DFT results

monoclinic Na2SrSn4 in C2/c, #15 by r²SCAN → first-neighbor distance r(Sn–Sn) 2.95 Å, minimum Na–Sn interatomic distance 3.20 Å, minimum Sr–Sn interatomic distance 3.57 Å